Simulation summary

Task: estimate the r2SCAN+rVV10 result for the etch step (*N)2(*NH)SiH + HF(g) + HF(g) → (*N)2SiHF···*NH2 + HF(g) (HF adding across the Si-N back bond (to *NH), with a second HF as the proton's relay) on β-Si3N4(0001) with 6.0 × 10¹⁴ Si-H and 6.0 × 10¹⁴ NH cm⁻² (1.50 nm² surface cell) (remark: not checked against measurements).
Answer: ΔE_ads of the co-adsorbed reactant pair (negative if favorable) -1.05 eV, energy of the separated products relative to the separated reactants -0.01 eV, reaction energy from separated reactants to adsorbed products -0.59 eV and desorption energy of the gas-phase product 0.58 eV

Q: What does binary-encounter-Bethe (BEB) theory on Hartree-Fock orbitals with an ωB97M-V threshold give for gaseous SiMe3F (name: fluorotrimethylsilane) (remark: this method missed its lab check)?
A: The peak electron-impact total ionization cross section (TICS) is 12.4 Å².

Q: What does HSE06 ΔSCF on r2SCAN+rVV10 geometries give for a surface Al atom (bonded to 3 O, and to Cl of the adsorbate; 0.4 Å above the adsorbate-free surface's top heavy atom) beside reacted WOCl4 (split into Cl2OW (on Al and O) and 2 × Cl (on Al)) on bare, unpassivated (0001) surface of the α polymorph of Al2O3 (0.73 nm⁻² coverage) (remark: its lab check passed, but had no case like this; its calibration, in a metal, may not carry over; other products may be lower)?
A: The Al 2p3/2 binding energy (referenced to the vacuum level of the adsorbate-free surface, calibrated to one measured line) is 79.03 eV.

Q: What does r2SCAN give for K diffusion by exchange with a vacancy in cubic Cu (copper) in Fm-3m, no. 225 (Cu-site substitutional–vacancy pair, vacancy also on the Cu site) (remark: this method missed its lab check on differences between solutes)?
A: The intrinsic diffusion activation energy (equilibrium vacancies) is 1.24 eV and the extrinsic diffusion activation energy (fixed vacancy concentration) is 0.08 eV.